Computed values

Crystal	Symmetry	System	Theory	Remark	Surface energy [J/m²]
Fe8Ni	C2/m	(30-2) surface	r2SCAN meta-GGA	-	2.65
Mg7Zn4GeO12	P3m1	(10-12) facet	r2SCAN meta-GGA	may be polar	0.99
Ce5Si3	P6_3/mcm	(0001) facet	r2SCAN+rVV10	-	1.13
Ni3O2(BO3)	Pbam	(011) facet	r2SCAN meta-GGA	-	1.39